Calculations on a Zn atom (neighbours O at 1.92, 1.92 and 1.93 Å; H at 1.67 Å; nearest metal Zn at 2.62 Å; 1.67 Å from the defect) at an O vacancy holding two H (charge +2; as one H on metal and a hydroxyl; the missing O was bonded to 1 In, 1 Ga and 2 Zn; nearest metals Zn at 1.9 Å, Zn at 2.0 Å, Ga at 2.2 Å, In at 2.4 Å and Ga at 3.5 Å) in amorphous indium gallium zinc oxide with an atomic ratio of In:Ga:Zn = 1:4:1 with r2SCAN ΔSCF (remark: not checked against measurements; a learned potential made the glass; the structure isn't a minimum in HSE06; without the cell's charged background, about 0.2 eV higher per unit of positive charge) yield a Zn 2p chemical shift in binding energy, referenced to the average of all Zn sites in the defect-free film of 0.46 eV.
Calculations on a Zn atom (bonded to 3 O at 1.93 to 2.10 Å and 1 N at 2.04 Å; bonded to the added N; 5.4 Å into the amorphous InGaZn4O7 from the interface) at N on O's site with added H (charge 0; 6.8 Å into the amorphous InGaZn4O7 from the interface) in a stack of all-amorphous Al₂O₃-on-InGaZn₄O₇ stack with PBEsol ΔSCF on HSE06 geometries (remark: atoms' shifts narrowly missed their lab check; one small model of the interface; includes a wider rearrangement of the stack) yield a Zn 2p CLS vs. mean BE inside defect-free a-InGaZn₄O₇ of 0.20 eV, an initial-state part of ΔEB(Zn 2p) w.r.t. the mean EB of interior sites in amorphous InGaZn₄O₇ with the defect absent of 0.46 eV and a final-state shift ΔEFS(Zn 2p) vs. the mean line inside a-InGaZn₄O₇ without the defect of -0.26 eV.